Calculated properties

zinc-blende GaP [F-43m], N on P's site next to O on P's site by r²SCAN → binding energy (positive if they attract) (N_P(0) + O_P(+1) → N_P–O_P(+1)) 0.17 eV, binding energy (positive if they attract) (N_P(0) + O_P(0) → N_P–O_P(0)) 0.25 eV, binding energy (positive if they attract) (N_P(0) + O_P(-1) → N_P–O_P(-1)) 0.33 eV
bixbyite In2O3 [Ia-3], Zn on In's site next to Zn on In's site by HSE06 → binding energy (positive if they attract) (Zn_In(0) + Zn_In(0) → Zn_In–Zn_In(0)) 1.45 eV, binding energy (positive if they attract) (Zn_In(-1) + Zn_In(-1) → Zn_In–Zn_In(-2)) -0.34 eV